optB88-vdW predicts that Zr6InSb in Pm-3 has a density of states within about 0.4 eV of the Fermi level of 1.274 states/eV per atom.
PET-OMAD-S (machine-learned potential) gives lanthanum at the strontium position in Ag2SrSi2 in #139 (1 in 5) a substitution energy of -0.90 eV.
PBEsol+DMFT predicts that Cr substituting for Mn (next to 6 Co and 2 Mn) in Mn4Co3 in R-3 (1 in 16) has a largest lasting moment of a d shell in the paramagnet of 3.331 μB and a largest instantaneous moment of a d shell of 3.542 μB.
GGA-PBEsol gives Ir8SiO15 in #1 (middle pair) a shortest distance between the two Si atoms of 2.794 Å.
r²SCAN+D3(BJ) predicts that GaIn3Se4 in #6 has an energy of formation of -0.65 eV/atom.
HISS predicts that the (110) face of NiCoFe3 in #99 (3.5 Å film) (remark: doubtful: it includes the strain energy of another functional's geometry) has a surface energy of 1.47 J/m2.
GGA-PBEsol gives the (010) face of AlGaIn2S6 in #15 (7.8 Å film) an electron affinity of 5.00 eV.
PBEsol+DMFT predicts that PtCr3Zr8 in #21 has a largest lasting moment of a d shell in the paramagnet of 1.321 μB, a largest instantaneous moment of a d shell of 2.425 μB and a mass enhancement of the quasiparticles of 1.340.
PBEsol+DMFT predicts that AuCo4Zr in #216 has a largest lasting moment of a d shell in the paramagnet of 0.697 μB and a largest instantaneous moment of a d shell of 1.563 μB.
r²SCAN predicts that Ti substituting for Sr in SrCu2O2 in I41/amd (1 in 6) has a mean distance from the doped site to its 6 nearest neighbours of 2.021 Å and a change in volume per atom of -1.692 %.
GGA-PBEsol predicts that tin at the gallium position in GaMg in #2 (1 in 16) has a density of states within about 0.4 eV of the Fermi level of 0.310 states/eV per atom.
optB88-vdW predicts that a neutral Si vacancy in Mn3Si in Fm-3m (32-atom cell) has a density of states within about 0.4 eV of the Fermi level of 1.010 states/eV per atom, a spin polarisation near the Fermi level of 24.83 %, a net spin moment of the cell of 25.78 μB and a largest spin moment on one atom of 2.017 μB.